DFT results

compound & system & functional & remark & electronic energy of the doublet relative to the quartet [eV] \\
\hline
gaseous TiF & name: titanium monofluoride & ωB97M-V//ωB97X-D3(BJ) & the doublet is spin-contaminated, so the true gap may differ much & 0.35 \\
gaseous Ta(OH)⁺ & quartet, cation of: hydroxotantalum & ωB97M-V//ωB97X-D3(BJ) & the doublet is spin-contaminated, so the true gap may differ much; a ground state's spin is unsure & 0.13 \\
gaseous Rh(MeCp)⁻ & quartet, anion of: (methylcyclopentadienyl)rhodium & PBE0-D3(BJ)//ωB97X-D3(BJ) & the doublet is spin-contaminated, so the true gap may differ much & 0.35 \\
gaseous WClBr3⁻ & quartet, anion of: tribromochlorotungsten & ωB97M-V//ωB97X-D3(BJ) & the doublet is spin-contaminated, so the true gap may differ much & 0.36 \\
gaseous MoCp(NH2)2 & name: diamido(cyclopentadienyl)molybdenum & r2SCAN-D4//ωB97X-D3(BJ) & a ground state's spin is unsure & 0.12 \\
gaseous TaEt⁻ & quartet, anion of: ethyltantalum & r2SCAN-D4//ωB97X-D3(BJ) & the doublet is spin-contaminated, so the true gap may differ much & 0.27 \\
gaseous RhF5⁺ & quartet, cation of: rhodium pentafluoride & ωB97M-V//ωB97X-D3(BJ) & - & 0.28 \\
gaseous NbMe3⁻ & quartet, anion of: trimethylniobium & PBE0-D3(BJ)//ωB97X-D3(BJ) & the doublet is spin-contaminated, so the true gap may differ much & 0.41 \\